Computed values

DFT (r2SCAN) predicts that Fe2Si (P-62m) has a lattice parameter along the a axis of 6.337 Å and a unit-cell edge length c of 2.985 Å.